Calculated properties

SG4 run on (001)-oriented CaMgS2 surface [Cmcm, orthorhombic], d_slab = 8.2 Å finished: electron affinity = 1.89 eV
r2SCAN+rVV10 run on Sr2ScNbO6 [P21/c], (010) surface, 11.4 Å film finished: electron affinity = 2.65 eV
GAM run on (11-20)-oriented Al5P2AsSb2 surface [R3m, rhombohedral], d_slab = 4.1 Å finished: electron affinity = 3.46 eV
vdW-DF-C09 run on (100)-oriented LiCaBi surface [Pnma, orthorhombic], d_slab = 15.4 Å finished: electron affinity = 2.46 eV
r2SCAN+D3(BJ) run on ordered Sn0.6Ge0.4Se2 [C2/m, monoclinic], 2D slab, 1-layer finished: electron affinity = 5.57 eV
LDA run on (010)-oriented CaYO4 surface [Cm, monoclinic], d_slab = 7.5 Å finished: electron affinity = 5.34 eV
PBEsol run on CaAl2Te4, (100) slab, thickness: approx. 12 Å, indexing: ordered cell, substitution: Se for outermost Te finished: electron affinity = 3.83 eV
r²SCAN run on (100)-oriented CuTa2O6 surface [Imm2, orthorhombic], d_slab = 11.3 Å finished: electron affinity = 6.01 eV